Calculations on a surface Hf atom (bonded to 4 O and 2 F, and to O of the adsorbate; 1.1 Å below the adsorbate-free surface's top heavy atom) beside intact adsorbed O3 on HfO2(001) (monoclinic, fluorinated, bridging F: 7.6 nm⁻²) (coverage 0.95 per nm²) with HSE06 ΔSCF on r²SCAN+rVV10 geometries (remark: its lab check passed, but had no case like this; one of several forms of this termination; the surface is metastable, as it has a lower form; its calibration, in a metal, may not carry over; less sure for a transition metal in a compound) yield a Hf 4f7/2 core ionization energy (relative to the vacuum level of the surface with no adsorbate, calibrated using one experimental peak) of 22.79 eV.